DFT results

hexagonal Mo2SiC (P6_3/mmc), (10-12) surface plane by r²SCAN → surface energy per unit area 1.67 J/m2
monoclinic Y11PaTa3MoO28 (P2) by r²SCAN → magnetic moment per atom 0.00 Bohr magnetons per atom
monoclinic ordered In0.2Ga0.8As (P2_1), (301) surface plane by r2SCAN+rVV10 → surface energy per unit area 0.73 J/m2
cubic rubidium molybdate (Fd-3m) by r2SCAN+rVV10 → magnetic moment per atom 0.00 Bohr magnetons per atom
cubic Li4Be3V3O12Cl (P-43n), neutral O vacancy (Vac_O), under oxygen-rich conditions by r2SCANh → ΔEf 5.68 eV
AcSn3 (Pm-3m), (331) surface by r²SCAN → electron work function 3.52 eV
ScGe2VSe6 (F222), (001) surface by r2SCAN+rVV10 → surface energy per unit area 0.44 J/m2
orthorhombic Ba3Pb2(BO3)3Br (C222_1) by HSE06 → calculated E_gap 4.21 eV